Calculations on the reaction ScCp2Cl(g) + 5/2 SiH2Cl2(g) → ScSi(s) + 3/2 SiCl4(g) + 2 CpH(g) + 3/2 H2(g) with ωB97M-V with measured sublimation enthalpies and rev-vdW-DF2's formation energy of the solid (remark: this method missed its lab check) yield a Δ_rH(298 K) of 1.65 eV.
With r2SCAN, we obtain for an O atom (bonded to 3 In; 3.82 Å from the defect) at an O vacancy holding one H (charge +1; as H on metal; the missing O was bonded to 1 In and 2 Ga; nearest metals Ga at 1.6 Å, In at 2.1 Å, Ga at 2.1 Å, In at 3.5 Å and Ga at 3.7 Å) in amorphous In-Ga-O with In:Ga = 1:1 (remark: not checked against measurements; a learned potential made the glass; without the cell's charged background, about 0.2 eV higher per unit of positive charge; with the core hole its sign may differ) a ΔE_B(O 1s, initial state) with respect to the pristine-film O average of -0.28 eV and an initial-state ΔBE(O 1s) vs. the same atom without the defect of 0.02 eV.
Calculations on V single atom on defective free-standing 1H-MoSe2 monolayer with a four-atom vacancy (1 Mo + 3 neighbouring Se) cut from the upper side (adatom site after deposition from below) with r2SCAN+rVV10 (remark: this method missed its lab check) yield a z coordinate relative to the sheet's mid-plane of -0.47 Å.
Calculations on Be on Si's site next to Ge on Si's site in 4H-SiC in P63mc (4H polytype, charge -2, on the Si site with 4 C at 1.89 to 1.90 Å, atom: C with 2 Si at 1.83 Å, 1 Be at 1.87 Å and 1 Ge at 1.91 Å, 1.9 Å from the defect) with PBEsol ΔSCF on r2SCAN geometries (remark: such values missed their lab check) yield a C 1s binding energy shift with respect to the corresponding site in the pristine bulk of -1.58 eV and a ΔE_B(C 1s) relative to the perfect-crystal C site average of -1.55 eV.
With rev-vdW-DF2, we obtain for CH3 adsorbed on Al/Co-terminated CoAl(110) precovered with 6.6 Cl per nm² (0.91 nm² cell) (remark: this method missed its lab check on clean surfaces) an E_ad (negative = bound) of -1.57 eV and a change in adsorption energy relative to the clean surface (positive = weaker binding) of 0.73 eV.
With RPBE, we obtain for diffusion of silicon in bulk iridium (remark: the same calculation in r2SCAN missed its lab check) a sum of migration energy and any defect formation energy of 2.99 eV.
With LDA, we obtain for o-Hf0.5Zr0.5O2 (Pbcn) (epitaxially strained to the (011) plane of the polar phase at +3% biaxial strain, in its own lowest-energy orientation, single Hf16Zr16O64 SQS) (remark: not checked against measurements) an energy relative to the polar orthorhombic Pca2_1 film of 122.1 meV per formula unit.
With HSE06, we obtain for a nearest-neighbor F_O–S_O pair in alpha-quartz SiO2 (overall spin moment 1 μB when the defect charge is 0, 0 μB when it is -1, metastable arrangement when it is -1) (remark: one charge is never the lowest (negative U)) an ε(0/-) − E_v of 5.66 eV and an E_c − ε(0/-) of 2.16 eV.